DFT (r2SCAN) predicts that AgZnIn (space group P3m1) has a resistivity times mean free path along worst axis of 10.6 ×10⁻¹⁶ Ω m². DFT (r2SCAN) gives Ti6Ni7Ga16 (space group Fm-3m) a formation energy of -0.45 eV/atom.